Computed values

ZrSiO4 (zirconium orthosilicate) [#141], defect pair of interstitial H and Al at the Si position
functional: DFT-HSE06
E_bind (isolated defects minus complex) for Al_Si^{0} + H_i^{+1} -> (Al_Si-H_i)^{+1}: 0.41 eV
E_bind (isolated defects minus complex) for Al_Si^{-1} + H_i^{+1} -> (Al_Si-H_i)^{0}: 0.76 eV
E_bind (isolated defects minus complex) for Al_Si^{-1} + H_i^{-1} -> (Al_Si-H_i)^{-2}: -0.19 eV